Calculated properties

CoSi2 (Fm-3m), free-standing 2.97 nm thick (111) film, 29 atomic layers, both faces Si-terminated and cut 1.53 Å above the next Si layer | r2SCAN meta-GGA (remark: not checked against measurements) | energy per atom relative to the bulk crystal at 0 K (excess atoms referenced to diamond-structure Si) 0.108 eV atom⁻¹ | nominal-area surface energy γ (0 K, excess atoms at the chemical potential of bulk Si in the diamond structure) 2.06 J/m2
Al3Sc (scandium trialuminide) (Pm-3m), freestanding 4.01 nm (111) film, 17 atomic layers | PBEsol on rescaled r2SCAN geometries (remark: not checked against measurements) | formation energy per atom relative to the parent bulk crystal at 0 K 0.073 eV atom⁻¹ | (E − E_bulk)/A at 0 K (A the nominal surface area) 1.39 J/m2
NiAl (Pm-3m), free-standing 4.05 nm thick (110) film, 20 atomic layers | RPBE on rescaled r2SCAN geometries (remark: not checked against measurements) | formation energy per atom relative to the parent bulk crystal at 0 K 0.054 eV atom⁻¹ | (E − E_bulk)/A at 0 K (A the nominal surface area) 1.44 J/m2
Au (gold) (Fm-3m), freestanding NW (wire axis ∥ [100], D = 0.47 nm), 4 atoms per repeat | PBEsol on rescaled r2SCAN geometries (remark: not checked against measurements) | formation energy per atom relative to the parent bulk crystal at 0 K 1.443 eV atom⁻¹ | (E − E_bulk)/A at 0 K (A the nominal surface area) 1.56 J/m2
WC (tungsten carbide) (P-6m2), freestanding 1.17 nm (11-20) film, 8 atomic layers | r2SCAN meta-GGA (remark: not checked against measurements; magnetic here, unlike the bulk, perhaps spuriously) | formation energy per atom relative to the parent bulk crystal at 0 K 0.448 eV atom⁻¹ | (E − E_bulk)/A at 0 K (A the nominal surface area) 4.00 J/m2
Co (Fm-3m), free-standing 1.4 nm thick (111) film, 7 atomic layers | RPBE on rescaled PBEsol geometries (remark: not checked against measurements) | formation energy per atom relative to the parent bulk crystal at 0 K 0.181 eV atom⁻¹ | (E − E_bulk)/A at 0 K (A the nominal surface area) 1.86 J/m2
Al (aluminum) (Fm-3m), freestanding 2.99 nm (100) film, 15 atomic layers | RPBE on rescaled r2SCAN geometries (remark: not checked against measurements) | formation energy per atom relative to the parent bulk crystal at 0 K 0.059 eV atom⁻¹ | (E − E_bulk)/A at 0 K (A the nominal surface area) 0.86 J/m2
TaP (I41md), free-standing 2.28 nm thick (001) film, 16 atomic layers, unlike faces with the top one Ta-terminated | r2SCAN meta-GGA (remark: not checked against measurements; magnetic here, unlike the bulk, perhaps spuriously) | formation energy per atom relative to the parent bulk crystal at 0 K 0.223 eV atom⁻¹ | (E − E_bulk)/A at 0 K (A the nominal surface area) 2.59 J/m2
Mo (molybdenum) (Im-3m), freestanding 1.1 nm (100) film, 7 atomic layers | RPBE on rescaled r2SCAN geometries (remark: not checked against measurements) | formation energy per atom relative to the parent bulk crystal at 0 K 0.550 eV atom⁻¹ | (E − E_bulk)/A at 0 K (A the nominal surface area) 3.06 J/m2
WSi2 (I4/mmm), free-standing 0.45 nm thick (110) film, 2 atomic layers | PBEsol on rescaled r2SCAN geometries (remark: not checked against measurements) | formation energy per atom relative to the parent bulk crystal at 0 K 0.923 eV atom⁻¹ | (E − E_bulk)/A at 0 K (A the nominal surface area) 2.51 J/m2
TiN (titanium nitride) (Fm-3m), freestanding NW (wire axis ∥ [100], D = 1.19 nm), 50 atoms per repeat, as Ti25N25 | r2SCAN meta-GGA (remark: not checked against measurements) | formation energy per atom relative to the parent bulk crystal at 0 K 0.358 eV atom⁻¹ | (E − E_bulk)/A at 0 K (A the nominal surface area) 1.80 J/m2
RuSi (ruthenium monosilicide) (Pm-3m), freestanding 1.9 nm (100) film, 13 atomic layers, both faces Si-terminated | RPBE on rescaled r2SCAN geometries (remark: not checked against measurements) | energy per atom relative to the bulk crystal at 0 K (excess atoms referenced to diamond-structure Si) 0.159 eV atom⁻¹ | nominal-area surface energy γ (0 K, excess atoms at the chemical potential of bulk Si in the diamond structure) 1.91 J/m2